Computed values

With r2SCAN, we obtain for trigonal Mo3IrAgAl3 (space group #156) a phonon-limited basal-plane resistivity at 300 K of 158.0 μΩ·cm, a phonon-limited resistivity along the c axis at 300 K of 34.12 μΩ·cm, an electron-phonon mass enhancement parameter λ of 0.554 and a mean free path of electrons at 300 K of 4.208 nm.
Calculations on rhombohedral HgZn4S2Te3 (space group #160) with MACE-MPA-0 (machine-learned potential) yield a C44 of 15.39 GPa, a Poisson's ratio (Voigt–Reuss–Hill average) of 0.320, a longitudinal wave velocity of the polycrystalline aggregate of 3.431 km s⁻¹, a transverse acoustic velocity v_T in polycrystalline form of 1.767 km s⁻¹ and an elastic Debye temperature θ_D of 196.1 K.
With r2SCAN, we obtain for tetragonal Ba2TaSnO6 (space group #123) (-0.75% uniaxial deformation along [110]) (remark: without LO-TO splitting) a top zone-centre optical mode of 631 cm-1.
With PBEsol, we obtain for trigonal BaPtWO6 (space group #149) an elastic Debye temperature θ_D of 286.9 K.
Calculations on tetragonal Mg2ZrRh4Ge (space group #123) with SevenNet-0 (machine-learned potential) (remark: without LO-TO splitting) yield a top zone-centre optical mode of 329 cm-1.
When SiO2 (amorphous, fused silica) is measured, the bulk modulus is 37 GPa (298 K, adiabatic). With r2SCAN, we obtain for orthorhombic SiO2 (space group #40) a bulk elastic modulus of 26 GPa.
Calculations on BeCd3TeS3 (space group R3m) with GAM yield a bulk elastic modulus of 47 GPa.
Calculations on rhombohedral Sc2In2AlN5 (space group #160) with HSE06 yield a computed energy band gap of 2.98 eV.